First-principles data

gas-phase oxidative addition Cu(hfac) + SiH2Cl2 → CuH(SiHCl2)(hfac), hfac: hexafluoroacetylacetonate by ωB97X-D3(BJ) (remark: a species has a lower, rearranged form; a species is a high-lying triplet, not what would really form) -> net atomic charge of Cu in the product from Hirshfeld population analysis 0.48 e
HfO2 [Pca21], Y on Hf's site, charge +1, spin 1, about C1 symmetry, nucleus: Y with 7 O at 2.14 to 2.41 Å, part of the defect, 4.63 Å from the atom with the most spin by DD-PBE0 on HSE06 geometries (remark: a lower, rearranged state exists; the defect's images may have set the spin's place; the electron may be partly the host's own; the isotropic part lacks core polarization) -> isotropic hyperfine constant a of yttrium-89 -1.03 MHz, axial component b of the ⁸⁹Y hyperfine tensor (where A∥ = a + 2b) -0.66 MHz
a-Ga-Zn-O (cation ratio Ga:Zn = 5:1), Ga atom (bonded to 5 O; to 4 O without the defect; 3.44 Å from the defect) at interstitial H (charge +1; as a hydroxyl; nearest metals Ga at 2.4 Å, Ga at 2.4 Å, Ga at 2.6 Å, Zn at 2.7 Å and Zn at 3.1 Å) by r²SCAN (remark: such values missed their lab check; a learned potential made the glass) -> nuclear quadrupole coupling constant C_Q of ⁷¹Ga -5.6 MHz, electric field gradient asymmetry parameter 0.51
monoclinic ZrO₂, defect pair of zirconium-site gallium and zirconium-site germanium, most favourable atomic arrangement for each defect charge by r²SCAN (remark: not checked against measurements) -> V_rel (q = -1, EF = VBM) -2.6 Å3, V_rel (q = -1, EF = CBM) -2.7 Å3, dΔE_f/dε for (001) in-plane biaxial strain (positive in tension), q = -1, εF = 0 at the VBM 251 meV/%, dE_f/dε (uniaxial stress ∥ [100], tensile ε > 0, q = -1, EF = E_VBM) -2 meV/%
CH₃ on PF₃-covered, Al-terminated RuAl(100) (PF₃ coverage 1.9 nm⁻²), periodic surface cell of 1.07 square nanometres by rev-vdW-DF2 -> shortest C–Al bond length between adsorbate and surface 1.99 Å, d_C–H of the adsorbed species 1.10 Å
B3 AlAs, defect pair of arsenic-site oxygen and an aluminum-site vacancy, charge -2, C3v symmetry, local vibrational mode: the 2nd highest of 4 by r²SCAN (remark: may lie within the host's longitudinal optical band) -> harmonic wavenumber 410 cm^-1, harmonic frequency calculated in the 64-atom host supercell with one k-point 410 cm^-1
gaseous Co(SiCl3)(CO), name: carbonyl(trichlorosilyl)cobalt by CCSD(T)//ωB97X-D3(BJ) (remark: not checked against measurements; spin-contaminated) -> adiabatic ionization energy (AIE) including structural rearrangement of the cation 7.35 eV, adiabatic electron affinity (EA_a) 2.44 eV, vertical detachment energy of the anion 2.68 eV
α-Al₂O₃, defect pair of aluminum-site germanium and oxygen-site nitrogen, charge -1, spin 1/2, about C1 symmetry, nucleus: O with 3 Al at 1.81 to 1.94 Å and 1 Ge at 2.20 Å, 2.2 Å from the atom with the most spin by DD-PBE0 on HSE06 geometries (remark: this charge is never the stable one) -> isotropic part of the ¹⁷O hyperfine tensor -48.2 MHz, anisotropic ¹⁷O hyperfine coupling constant b (A∥ = a + 2b) -8.58 MHz, ¹⁷O CQ 2.15 MHz, site spin magnetisation (Voronoi-cell integration) 0.054 electrons